Computed values

compound, space group, case, method, remark, formation energy per atom [eV per atom]
SnPbGe2, Pmc21, -, mBEEF, doubtful: it includes the strain energy of another functional's geometry, 0.15
AgSmO2, "R-3m, No. 166", -, GGA-PBEsol, -, -2.07
Ti3SnS8, "R-3m, No. 166", -, rev-vdW-DF2, -, -1.16
NbMoF6, Fm-3m, -, WC, doubtful: it includes the strain energy of another functional's geometry, -2.42
Cu3Au4Mn2, "C2/m, No. 12", -, HSE, -, -0.22
AuCaSrN, "Cmcm, No. 63", -, SevenNet-l3i5 (machine-learned potential), -, -0.78
Al3Ni3Si, "R-3m, No. 166", -, GGA-PBEsol, -, -0.53
Fe4As3PSe4, P-1, P-1 order with 40% unlike pairs, GGA-PBEsol, -, -0.44